rev-vdW-DF2 gives SiF3I adsorbed on Si-terminated Mo3Si(110) a d(I_ads–Mo_surf), shortest of 3.01 Å, a r(F–Si) within the adsorbate of 1.58 Å and a r(Si–I) within the adsorbate of 2.46 Å.
r2SCAN+rVV10 predicts that the 6-cation-layer free-standing (0001) slab of hexagonal wurtzite ZnO (P63mc) (bare, faces named by its polarization as cut) (remark: not checked against measurements; the film left that phase as it relaxed, and what it became depends on the search) has an average nearest-neighbour bond length in cation plane 1 starting from the polarisation's positive face of 1.873 Å, an average nearest-neighbour bond length in cation plane 2 starting from the polarisation's positive face of 1.875 Å, an average nearest-neighbour bond length in cation plane 3 starting from the polarisation's positive face of 1.876 Å, an average nearest-neighbour bond length in cation plane 4 starting from the polarisation's positive face of 1.876 Å, an average nearest-neighbour bond length in cation plane 5 starting from the polarisation's positive face of 1.875 Å and an average nearest-neighbour bond length in cation plane 6 starting from the polarisation's positive face of 1.873 Å.
HSE06 on r2SCAN geometries gives an In atom (neighbours O at 2.06, 2.11, 2.12, 2.15 and 2.20 Å; nearest metal In at 3.13 Å; 2.78 Å from the defect) at interstitial H (charge 0; as H on metal; nearest metals Zn at 1.7 Å, Zn at 2.4 Å, In at 2.8 Å, In at 3.1 Å and Zn at 3.2 Å) in indium zinc oxide (amorphous, 2 In per 1 Zn) (remark: a learned potential made the glass; the structure isn't a minimum in HSE06; this form is never the stable one in HSE06) an atomic s spin population ρs in the PAW sphere of -0.002 electrons, a p-orbital spin population in the atom's PAW sphere of -0.002 electrons and a d contribution to the atomic spin moment inside the PAW sphere of 0.000 electrons.
r2SCAN+rVV10 gives the reaction O-H* + Hf(MeCp)2Me(OMe) → O-Hf(MeCp)Me(OMe)* + MeCpH (first ligand exchange) on α-cristobalite SiO₂(101) terminated by 4.9 non-geminal single silanol groups per nm² (1.63 nm² surface cell) a ΔZPE‡ (transition state minus adsorbed state) of -0.05 eV, a ZPE correction to the transition state energy, referenced to the separated reactants of -0.03 eV, a zero-point vibrational energy (ZPVE) correction to the adsorption energy of the reactant before it reacts of 0.02 eV and a ΔZPE of reaction (separated reactants → separated products) of -0.06 eV.
HSE06 on r2SCAN geometries gives an O atom (bonded to 1 In and 2 Ga; 3.72 Å from the defect) at interstitial H (charge +1; as a hydroxyl; nearest metals In at 2.6 Å, Zn at 2.7 Å, In at 2.7 Å, Ga at 2.7 Å and In at 2.8 Å) in amorphous In-Ga-Zn-O (In:Ga:Zn = 3:1:1) (remark: such values missed their lab check; a learned potential made the glass) a C_Q (e²qQ/h) of ¹⁷O of 3.99 MHz.
rev-vdW-DF2//r2SCAN+rVV10 predicts that the reaction O(g) → O(surface) on initially unpassivated copper (110) surface with oxygen adsorbed to an areal density of 2.8 atoms/nm² (0.72 nm² surface cell) (remark: r2SCAN+rVV10 missed its lab check; a rebuilt layer, which a real surface needn't reach) has a coverage-averaged reaction energy, 0 → this coverage of -4.90 eV.
PBEsol gives Ag on W's site at the 1/2⟨111⟩ edge dislocation in W (space group Im-3m) (Burgers vector 1/2⟨111⟩, line along ⟨112⟩, glide plane (110), one defect per 7.7 Å of line) (remark: the same calculation in r2SCAN missed its lab check) a binding energy to the dislocation (positive = attractive) of 1.23 eV.
scalar-relativistic r2SCAN predicts that a single gas-phase pair of neutral Na and Pb atoms (lowest-energy electronic state found) has a HOMO energy at 0.6 Å of -5.17 eV, a HOMO energy at 0.7 Å of -4.93 eV, a HOMO energy at 0.8 Å of -5.18 eV, a HOMO energy at 0.9 Å of -5.31 eV, a HOMO energy at 1 Å of -4.58 eV and a HOMO energy at 1.1 Å of -4.29 eV.
harmonic transition-state theory on rev-vdW-DF2 predicts that decomposition of adsorbed Al(CH₃)₃Cl to adsorbed Al(CH₃)₂Cl and adsorbed CH₃ on Al/Rh-terminated RhAl(110) (remark: this method missed its lab check on barriers) has a log10 of the reverse rate constant in s⁻¹ at 300 °C, per site at unit coverages of 5.3.
PBE0-D3(BJ)//ωB97X-D3(BJ) predicts that the dissociative attachment process e + WOF₂ → O⁻ + WF₂ in the gas phase (remark: not checked against measurements; a ground state's spin is unsure) has a reaction threshold energy from thermochemistry at 0 K of 6.03 eV.
HSE06 predicts that a vacancy of Ga next to a vacancy of O in InGaZnO4 (space group P2/m) (with its cations ordered, on the O site with 2 Ga + 2 Zn neighbours at a mean 1.99 Å, net spin 1 μB at charge 0 and 0 μB at charge -1) has a (-/0) acceptor level above the valence band of 1.13 eV and a (-/0) acceptor level below the conduction band of 1.89 eV.
transition-state theory on optB88-vdW//r2SCAN+rVV10 predicts that tetrakis(dimethylamido)zirconium adsorbed on amorphous HfO₂ surface with an OH density of 6.7 nm⁻² (1.19 nm² slab cell, gas phase at 10 Pa) (remark: not checked against measurements; one patch of a glass that a learned potential made) has a common logarithm of the fraction of sites occupied by the intact molecule at equilibrium at 250 °C, disregarding reactions of -5.5.
rev-vdW-DF2 on r2SCAN+rVV10 geometries predicts that isolated Co atom on substrate-free 1T-PtS₂ single layer with a cross-layer S vacancy pair on nearest-neighbour top and bottom sites (remark: not checked against measurements; the saddle is unconfirmed; the empty opening is metastable; assumes that the spin changes freely; leaving the opening costs more) has a cross-layer diffusion barrier starting at the landing site of 0.86 eV.
DD-RSH-CAM predicts that La on Mo's site in 2H-MoS2 (space group P63/mmc) has a shortest La–S separation, defect charge 0 of 2.69 Å, an off-centre displacement of the La atom at charge 0 of 0.01 Å, a shortest La–S separation, defect charge -1 of 2.69 Å, an off-centre displacement of the La atom at charge -1 of 0.01 Å, a shortest La–S separation, defect charge -2 of 2.69 Å and an off-centre displacement of the La atom at charge -2 of 0.02 Å.
RPBE on rescaled r2SCAN geometries predicts that a free-standing 0.69 nm thick (111) film of Al (space group Fm-3m) (3 atomic layers, with 7.3 N atoms/nm² adsorbed in an ordered layer on the top face, 300 K, current along [1-21]) (remark: not checked against measurements) has a G_ball/W of 8.18 G₀/nm, an area-specific ballistic conductance G_bal/A of 0.901 ×10¹⁵ S/m², an area-normalized ballistic conductance relative to bulk of 0.607, a conductivity ratio σ/σ_bulk assuming equal, constant relaxation times of 0.370 and a G_bal/G_bal,clean along the same crystal direction of 0.752.
r2SCAN predicts that KNa2 (space group P63/mmc) (r2SCAN structure) (remark: a lower, magnetic state may exist) has a ρ₀λ product along a (constant mean free path approximation) of 23.3 ×10⁻¹⁶ Ω m², a product of bulk resistivity and electron mean free path for current along c, with constant mean free path of 22.5 ×10⁻¹⁶ Ω m² and a ρλ (constant λ, from direction-averaged σ) of 23.0 ×10⁻¹⁶ Ω m².